{"compound": "NbCl2I2", "space_group": "Immm", "system": "neutral vacancy on the I sublattice (site 2 of 2), 40 atoms/cell", "method": "r2SCAN+rVV10", "net spin magnetization integrated over the cell [μB]": 1, "maximum local spin moment [μB]": 0.158}